Simulation summary

According to harmonic transition-state theory on r2SCAN+rVV10//rev-vdW-DF2, the reaction CHCH2OH* → CCH2OH* + H* on Ru(0001) (remark: the same calculation in rev-vdW-DF2 missed its lab check on barriers) has a lg(k_fwd/s⁻¹) at 200 °C of 12.2, a lg(k_fwd/s⁻¹) at 300 °C of 12.5, a lg(k_fwd/s⁻¹) at 400 °C of 12.6 and a log10 of the reverse rate constant in s⁻¹ at 300 °C, per site at unit coverages of 6.9.
According to harmonic transition-state theory on rev-vdW-DF2, the elementary step MoO2Br2* → MoO2Br* + Br* on B-covered Mo(110) with 23.2 preadsorbed B atoms per nm² (1.12 nm² cell) (remark: this method missed its lab check on clean surfaces' barriers; may be too fast, as any rise to the separated fragments isn't counted) has a lg(k_fwd/s⁻¹) at 200 °C of 9.8, a lg(k_fwd/s⁻¹) at 300 °C of 10.3, a lg(k_fwd/s⁻¹) at 400 °C of 10.6 and a log10 of the fraction of gas-phase collisions with the surface that lead to reaction at 300 °C of -2.4.